formula, symmetry, system, method, remark, result, observed
"Ne–Au pair (neutral atoms, isolated)", -, "lowest state found, E(AB) − E(A) − E(B)", scalar-relativistic MP2, not checked against measurements, interaction energy (1.3 Å apart) 23.70 eV; interaction energy (1.4 Å apart) 15.03 eV; interaction energy (1.5 Å apart) 9.622 eV; interaction energy (1.6 Å apart) 6.250 eV; interaction energy (1.8 Å apart) 2.817 eV; interaction energy (2 Å apart) 1.378 eV, -
gas-phase reaction cymene → cyclo[C(CH3)CHCHC(CHCH3)CHCH] + CH3, -, cymene: p-cymene, a collision-limit estimate on r²SCAN-D4//PBE0-D3(BJ) with Lindemann falloff, not checked against measurements, "log10 of an upper bound on the rate constant in s⁻¹ (300 °C, in 100 Pa of N2) -6.1", -
amorphous Al₂O₃ with 7.2 OH groups/nm², -, "N atom (in C12H31N4W; bonded to C and W; one of 2 alike) of reacted W(NtBu)2(NMe2)2 (turned into C12H31N4W (with H from the slab, on O)), adsorbed at a surface density of 0.45 × 10¹⁴ per cm²", r²SCAN+rVV10, "one small patch, and a learned potential made the glass; the surface is metastable, as it has a lower form; other products may be lower", bond length N-C 1.44 Å; bond length N-W 1.76 Å; height above the adsorbate-free surface's top heavy atom 2.3 Å, -
c-boron phosphide, -, "Ge incorporated on the P sublattice, q = -1, without phonon-carrier scattering", PBEsol (partly with r²SCAN force constants) + T-matrix and Boltzmann transport, the same calculation in r2SCAN missed its lab check on dopants that give free carriers, threshold defect concentration (lowering the lattice thermal conductivity at 300 K by 10%) 2.2e+18 cm⁻³; threshold defect concentration (lowering the lattice thermal conductivity at 300 K by 50%) 5.1e+19 cm⁻³, -
O vacancy in amorphous Ga–Zn–O with a cation ratio Ga:Zn of 1:5, -, "site-averaged (7 sites), O site coordinated by 1 Ga + 3 Zn", DFT-HSE06, a learned potential made the glass; not checked against measurements; the RPA puts such levels lower in energy, "transition level below conduction band (+2/0) 0.30 eV; transition level below conduction band (+2/0, after any downhill hop at each charge) 0.21 eV; transition level below conduction band (+2/0, with both charges kept at one site) 0.46 eV", -
vacant O site near the boundary between non-crystalline HfO₂ and non-crystalline In₃GaZn₂O₈, -, "2.9 Å into the amorphous In3GaZn2O8 from interface 1, total charge +2, reaction: H in the O vacancy + H on a nearby anion → the vacancy + H2", DFT-r2SCAN, "one path at one site in one model; an end point may not be fully relaxed; more than one step, with one saddle converged; only H's modes are counted; not checked against measurements", zero-point correction to the forward barrier (with hydrogen) -0.127 eV; zero-point correction to the forward barrier (with deuterium) -0.090 eV; zero-point correction to the reverse barrier (with hydrogen) -0.087 eV; zero-point correction to the reverse barrier (with deuterium) -0.062 eV; zero-point correction to the reaction energy (with hydrogen) -0.039 eV; zero-point correction to the reaction energy (with deuterium) -0.028 eV, -
cubic hafnium nitride, "Fm3̄m, No. 225", "F interstitial defect, most favorable position, F surrounded by 4 Hf and 4 N atoms", DFT-r2SCAN, -, shortest F-Hf distance 2.07 Å; shortest F-N distance 2.20 Å; distance of F from the nearest ideal N site 1.95 Å, -
CH(ads) on Al₃Ti(110) with Al termination, -, -, rev-vdW-DF2, -, shortest bond from adsorbate C to surface Ti 2.02 Å; shortest bond from adsorbate C to surface Al 2.08 Å; C-H bond length within the adsorbate 1.10 Å, -
gas-phase dissociation GeCl2(OtBu)⁻ → GeCl(OtBu) + Cl⁻, -, -, ωB97M-V//ωB97X-D3(BJ), not checked against measurements, dissociation energy at 0 K 1.74 eV, -
"SiO₂ (amorphous, dried, strained and exposed Si, free OH: 1.4/nm²)", -, "O atom (bonded to C, and to Si of the surface) of intact adsorbed acetic acid, adsorbed at a surface density of 0.69 × 10¹⁴ per cm²", r²SCAN+rVV10, "one small patch, and a learned potential made the glass; the surface is metastable, as it has a lower form; at best metastable, as a reacted form is lower", bond length O-C 1.27 Å; bond length O-Si (to the surface) 1.79 Å; height above the adsorbate-free surface's top heavy atom 0.1 Å, -
surface step CH₃C(CH)N* + O* → CH₂C(CH)N* + OH* on the (111) face of molybdenum, -, -, rev-vdW-DF2, this method missed its lab check, activation barrier from the separately adsorbed reactants 1.16 eV, -
otherwise clean germanium (001)-(2×1) surface, -, "reaction Cl* + H* → HCl(g) (recombinative desorption) at neighbouring atoms of two dimers in one row (Ge-Cl and Si-H), periodic surface cell, 2.56 nm²", RPBE//r²SCAN+rVV10, r2SCAN+rVV10 missed its lab check on barriers; no saddle was found, activation barrier 1.51 eV, -
"slab model of the orthorhombic Pca21 Hf₀.₅Zr₀.₅O₂ (101) surface (free-standing, 8 cation layers)", -, "polarization along the c axis, alternating Hf/Zr layers, coverage of 2 H₂O per 37 Å² on each surface", r²SCAN+rVV10, not checked against measurements; it may have no barrier to the lower form; only metastable, spacing between cation layers 1 and 2 (counted from the polarization's positive face) 1.548 Å; spacing between cation layers 2 and 3 (counted from the polarization's positive face) 1.910 Å; spacing between cation layers 3 and 4 (counted from the polarization's positive face) 1.802 Å; spacing between cation layers 4 and 5 (counted from the polarization's positive face) 1.848 Å; spacing between cation layers 5 and 6 (counted from the polarization's positive face) 1.834 Å; spacing between cation layers 6 and 7 (counted from the polarization's positive face) 1.846 Å, -
near-interface O vacancy in Al₂O₃/Si(001), -, "in amorphous Al₂O₃, 1.4 Å from interface 1 (Al₂O₃ on the top Si(001) surface), site bonded to 2 Al and 1 Si", DFT-r2SCAN, one site in one model; one charge is only metastable; a lower structure may be missing; the same calculation in HSE06 missed its lab check, transition level above valence band of Si (+2/+1) -0.24 eV, -
vapor-phase oxidative addition reaction between Ir(acac)(CO) and H₂O yielding IrH(acac)(OH)(CO), -, acac: acetylacetonate, transition-state theory with Eckart tunneling on ωB97M-V//ωB97X-D3(BJ), "this method missed its lab check on rates; overstated, as the saddle lies below the reactants; may be far slower at low pressure", "log10 of the rate constant in cm³ molecule⁻¹ s⁻¹ (100 °C, high-pressure limit) -9.3; log10 of the rate constant in cm³ molecule⁻¹ s⁻¹ (200 °C, high-pressure limit) -9.5; log10 of the rate constant in cm³ molecule⁻¹ s⁻¹ (300 °C, high-pressure limit) -10.0; log10 of the rate constant in cm³ molecule⁻¹ s⁻¹ (400 °C, high-pressure limit) -10.4", -
F⁻ production by DEA to gas-phase SnFBr₂ with SnBr₂ as the neutral fragment, -, -, r²SCAN-D4//ωB97X-D3(BJ), not checked against measurements, thermochemical threshold energy at 0 K -0.13 eV, -
vacancy-compensated Ge-doped zinc-blende GaN (Ge on 6.25% and vacancies on 2.08% of cation sites), -, "fully relaxed Ga₄₄Ge₃N₄₈ supercell, one special quasi-random structure", HSE06 on r²SCAN+rVV10 geometries, not checked against measurements, energy relative to the wurtzite phase 23.4 meV per formula unit, -
gas-phase dissociative ionization e⁻ + MoO(OMe) → Mo(OMe) + O⁺ + 2 e⁻, -, -, CCSD(T)//ωB97X-D3(BJ), not checked against measurements; a large triples correction, thermochemical threshold energy at 0 K 20.40 eV, -
silicon (100) surface in the 2×1 reconstruction with one fluorine atom bonded to each dimer atom, -, "reacted CO (inserted into a surface Si-Si bond), adsorbed at a surface density of 0.85 × 10¹⁴ per cm²", r²SCAN on r²SCAN+rVV10 geometries, other products may be lower, shift of the vacuum level by the adsorbate (relative to the adsorbate-free surface) 0.21 eV, -
dissociation of surface-bound cyclo[CH₂CH₂CH₂CH₂CH] into cyclo[CH₂CH₂CH₂CHCH]* and H* on NbSi₂(101̄2) terminated by Si, -, -, r²SCAN+rVV10//rev-vdW-DF2, not checked against measurements, reaction energy (each species adsorbed separately) 0.15 eV, -
orthorhombic dinickel silicide, "Pnma, No. 62", "(011) face, outer planes as cut: Si2/Ni2/Ni2/Ni2 at depths of 0.0/0.2/1.0/1.4 Å, axes: 5.0 × 3.7 × 7.0 Å", rev-vdW-DF2, not checked against measurements, work function 5.0 eV, Ni2Si (Pnma): work function = 4.94 eV
one added water molecule (whole or as two hydroxyls) in amorphous In-Zn oxide (In:Zn = 1:2), -, "at a site beside a void where it rests at charge 0 as two hydroxyls, with O bonded to In at 2.12 Å, In at 2.20 Å, and O bonded to Zn at 1.99 Å, In at 2.25 Å, In at 2.33 Å", DD-PBE0, "a learned potential made the glass; not checked against measurements, and a related check on crystals missed; one site in one model", energy as two hydroxyls less that as the whole molecule -0.18 eV, -
O-site F in amorphous Ga-Zn mixed oxide ([Ga]:[Zn] = 5:1), -, at an O site with original bond lengths of 1.81 and 1.84 Å (Ga–O) and 2.08 Å (Zn–O), HISS, a learned potential made the glass; not checked against measurements; one site in one model, "reaction energy of filling the O vacancy (negative if favourable) (from ½F2, charge 0 when empty and +1 when filled, Fermi level at the conduction band minimum) -3.22 eV; reaction energy of filling the O vacancy (negative if favourable) (from ½F2, charge +2 when empty and +1 when filled, Fermi level at the conduction band minimum) -5.01 eV", -
hexagonal lanthana, -, "Zr incorporated on the La sublattice, spin state with total moment 0 μB for defect charge +1 and 1 μB for defect charge 0, metastable form of the defect at charge +1", DD-r²SCAN, from an extrapolated curve; such values missed their lab check, "relaxation energy (charge 0, from the geometry of charge +1) 1.07 eV; Huang Rhys factor (charge 0, from the geometry of charge +1) 31", -